Ti3Rh2Ga3 in P-62m / r2SCAN / elastic stiffness C11: 233 GPa / elastic stiffness C12: 126 GPa / elastic stiffness C13: 103 GPa / elastic stiffness C33: 221 GPa / elastic stiffness C44: 83.1 GPa
Ir2MoGa in P4/mmm, 193Ir Mössbauer spectrum / r2SCAN / δ(Ir) relative to metallic Ir: 0.24 mm/s
CaEu2V2O8 in R-3m, 151Eu Mössbauer spectroscopy / r2SCAN / Eu isomer shift relative to EuF3: -11.3 mm/s / Eu Mössbauer quadrupole coupling constant e²qQ: -38.15 mm/s / electric field gradient Vzz at Eu: -30.4 ×10²¹ V/m² / η of the EFG at Eu: 0.00
KPbMgCl6 in P-31c / r2SCAN+rVV10 / magnetic moment: 0.00 μB/atom